| Crystal | Case | Theory | Remark | Average ΔE of reaction over the coverage range from zero to the present coverage [eV] |
|---|---|---|---|---|
| Cl adsorbed on clean Ge(100)-p(2×2) with tilted dimers, 9.4 atoms/nm² | reaction Cl(g) → Cl(surface), in-plane supercell area: 1.28 nm2 | rev-vdW-DF2//r2SCAN+rVV10 | r2SCAN+rVV10 missed its lab check on metals; a rebuilt layer, which a real surface needn't reach | -3.11 |
| fluorinated monoclinic ZrO2(001), with 7.5 bridging F per nm², after replacing 2.8 O per nm² by 2 F each | reaction O(surface) + F2(g) → 2 F(surface) + 1/2 O2(g), 1.07 nm² cell | RPBE//r2SCAN+rVV10 | not checked against measurements; a rebuilt layer, which a real surface needn't reach | -4.24 |
| reconstructed hydroxylated tetragonal SrTiO₃(001), SrO-terminated, with OH bridging two Sr and lattice OH, after replacing 0.8 OH per nm² by Br | reaction OH(surface) + 1/2 Br2(g) → Br(surface) + 1/2 O2(g) + 1/2 H2(g), in-plane supercell area: 1.21 nm2 | HSE06//r2SCAN+rVV10 | not checked against measurements | 0.79 |
| Br-substituted α-Al₂O₃(11̄02) (initially bare, 1.6 O replaced per nm², 2 Br per replaced O) | reaction O(surface) + Br2(g) → 2 Br(surface) + 1/2 O2(g), in-plane supercell area: 1.22 nm2 | HSE06//r2SCAN+rVV10 | not checked against measurements; a rebuilt layer, which a real surface needn't reach | 0.44 |